When a lutetium dopant on a magnesium site (Lu_Mg) (4-fold site) in Mg₃BN₃ (P6₃/mmc) (sublattice concentration 1/24) is calculated with PBEsol (remark: doubtful), the total spin magnetic moment of the cell is 0.556 Bohr magnetons and the largest on-site spin moment is 0.006 Bohr magnetons.

We ran r²SCAN on the (11-20) surface of Ba6IrPt (R-3) (11.4 Å film) and found that its density of states within about 0.2 eV of the Fermi energy is 0.946 states/eV per atom.

We ran r²SCAN on the (11-20) surface of Ru3Ir2Ni (P3m1) (6.7 Å film) and found that its theoretical band gap is 0.00 eV.

We ran WC on a neutral vacancy on the gold sublattice (V_Au) in La₂AuZnSi₂ (P6̄m2) (periodic cell with 24 atoms) and found that its density of states within about 0.4 eV of the Fermi energy is 0.678 states/eV per atom.

We ran PBEsol on a neutral vacancy on the rhodium sublattice (V_Rh) (site 3 of 3) in Rh₄Sn₅ (Fmmm) (Rh-rich limit, 36-atom supercell) and found that its formation energy is 1.26 eV.

When a substitutional B impurity at the Cu site in 2H β-CuCNS (1/8 substitution) is calculated with PBEsol (remark: doubtful: the moment doesn't fit the electron count, so bands are partly filled on this k-mesh), the total spin magnetic moment of the cell is 0.935 Bohr magnetons and the largest on-site spin moment is 0.088 Bohr magnetons.

When an ultrathin sheet of NbCoTe₂ (P3m1) (1 ML) is calculated with LDA, the cleaving energy is 0.33 J/m².

When ScMoC₂ (P6₃/mmc) is calculated with PET-MAD-S 1.6 (machine-learned potential), the atomic volume is 11.1 A^3/atom.

We ran r²SCAN+rVV10 on a (101)-oriented surface of NiCu₄Al₅ (P4/mmm) (11.6 Å thick) and found that its surface energy σ is 1.83 J/m².

When a (110)-oriented surface of MnAuCuAl (F4̄3m) (8.6 Å thick) is calculated with PBEsol, the work function Φ is 4.61 eV.

We ran HISS on an ultrathin sheet of Al₂S₂Se (C2/m) (4-layer) and found that its theoretical minimum vertical band gap is 3.624 eV and its hole effective mass (harmonic mean over directions) is 0.399 mₑ.

When Au₄Cu₃ (I4/mmm) is calculated with PET-OMat-S (machine-learned potential), the C44 is 49.18 GPa, the Poisson's ratio (Hill) is 0.426, the vL (polycrystal) is 3.283 km s⁻¹, the shear sound speed (polycrystalline) is 1.180 km s⁻¹ and the Debye temperature from elastic constants is 160.6 K.